rev-vdW-DF2 predicts that the band of the rock of CH3 bonded to Si (mixed with the symmetric Si-C stretch of CH3 bonded to Si; Si-O stretch of O bonded to C and Si; the 2nd highest in wavenumber of 3 such; 2 modes per cell) at the reacting site after the step O-H* + SiMe3(OMe) → O-SiMe2(OMe)* + CH4 on hydroxylated α-cristobalite SiO₂(101) (single silanols, 4.9 OH/nm²) (A_cell = 1.6 nm²) (remark: such values missed their lab check in r2SCAN+rVV10; the product may have lower forms) has an intensity-weighted band center in the harmonic approximation of 712 1/cm.